First-principles data

compound; case; theory; remark; reaction energy per molecule relative to the uncoated surface and gas-phase molecules (negative = favorable) [eV]; monolayer formation energy per unit area from the uncoated surface and the gas (negative if favourable) [eV/nm²]
bare m-ZrO2(001) surface; ordered monolayer of the thiol C10H5F17S (R-SH → RS* + H*, R = 1H,1H,2H,2H-perfluorodecyl, H* on a surface anion), 1.86 molecules/nm², 1 per cell; rev-vdW-DF2; "not checked against measurements; the surface may rebuild to a lower form"; -2.26; -4.2